Calculated properties

Na3LiS4 (space group P-3m1) by mBJ -> electron effective mass 0.68 m_e
WMoS4 (space group P-6m2) by MS2 -> electron effective mass 0.56 m_e
InB2N3 (space group #63) by TPSS -> electron effective mass 0.43 m_e
Sr2ZrSnO6 (space group I4/m), +1.5% biaxial strain in the (001) plane by rSCAN -> electron effective mass 0.52 m_e
hexagonal GeSb2Te4 (space group R-3m) by rVV10 (remark: doubtful: the gap is so narrow that the bands may be inverted) -> electron effective mass 0.11 m_e
ordered Ga0.25Sc0.75N (space group #215) by PBEsol -> electron effective mass 0.36 m_e
SnPbGe2Se4 (space group #6), +0.75% biaxial strain in the (001) plane by LDA -> electron effective mass 0.25 m_e
Cd8SSe7 (space group Pm), +2.25% shear strain between [100] and [001] by PBE -> electron effective mass 0.08 m_e
Sb2S3, sheet by PBE+D3(BJ) -> electron effective mass 0.20 m_e
scandium tantalate (ScTaO4) (space group #36) by PBEsol (remark: doubtful) -> electron effective mass 2.08 m_e
HfGeSi4N8 (space group Pm), +1.2% biaxial strain in the (001) plane by GFN1-xTB (tight binding) (remark: doubtful) -> electron effective mass 3.39 m_e
Lu4AlNbO10 (lutetium aluminum niobium oxide) (space group #9), +3% biaxial strain in the (001) plane by r2SCAN+D3(BJ) -> electron effective mass 0.69 m_e
In2GaYN4 (space group Pm), +1% uniaxial strain along [001] by LDA -> electron effective mass 0.11 m_e
InGa2AlO6 (indium gallium aluminum oxide) (space group #146), -1.5% uniaxial strain along [1-100] by LDA -> electron effective mass 0.27 m_e
beta-Cu2HgI4 (space group I-42m), +2.4% biaxial strain in the (100) plane by LDA -> electron effective mass 0.16 m_e
tungsten diselenide (WSe2), isolated sheet by PBE (remark: doubtful) -> electron effective mass 0.59 m_e